DFT results

Within DFT (r2SCAN), a neutral Zr-site vacancy (VZr) in ScZr2Zn3 (space group P4/mmm) (24-atom host supercell) is found to have an avg. 1NN radial relaxation around the defect (+ outward, − inward) of -0.137 Å and a largest host-atom relaxation distance of 0.284 Å.

Within hybrid DFT (HSE06), RbTlLiMnH6 (space group P3m1) is found to have a formation energy per atom of -0.1 eV per atom.

Within DFT (PBEsol), WMoRuCo5 (space group Amm2) is found to have a mean atomic volume of 12 Å³/atom.

A neutral Ga-site vacancy (VGa) in ordered Ba0.5Sr0.5Ga2O4 (space group P-31m) (42-atom host supercell) was studied in DFT (r2SCAN), where its net spin magnetic moment per cell equals 3 μ_B and its largest local spin magnetic moment μ_spin equals 0.575 μ_B.

Within DFT (r2SCAN), MgPd2Cu(110) surface (space group Fm-3m) (6.4 Å thick film) is found to have an average DOS within approximately ±0.2 eV of the Fermi level of 0.302 states/eV per atom.

Within DFT (PBEsol), the (110) surface of L10 CoNi (space group P4/mmm) (3.4 Å film) is found to have a mean nearest-neighbour distance of 2.324 Å, a film thickness t from the outermost nuclear positions of 1.608 Å and a shortest interatomic distance d_min of 2.299 Å.

Within EAM (force field), Ta2MoCo5 (space group Pmmm) is found to have a mean atomic volume of 13 Å³/atom.

Within r²SCAN-L, BaMnAl3 (space group Pm-3m) is found to have a mean atomic volume of 21 Å³/atom.